Formula	Space group	Theory	Result
Fe<sub>25</sub>Si<sub>9</sub>	P-3	r²SCAN	μ<sub>0M</sub> 1.70 T; DOS spin polarization at E<sub>F</sub> -52 %
Cu<sub>14</sub>ZnAl	Amm2	r²SCAN	average QTAIM atomic volume of Cu 12.0 Å3; average QTAIM atomic volume of Zn 12.5 Å3; average QTAIM atomic volume of Al 7.2 Å3
LuYO3	C2	r²SCAN	ΔE<sub>hull</sub> 3 meV atom⁻¹; cohesive energy E<sub>c</sub> 7.26 eV per atom; mass density 7.19 g cm⁻³
CsAuH<sub>4</sub>	C2/c	r²SCAN	average volume per atom 20.3 Å³ per atom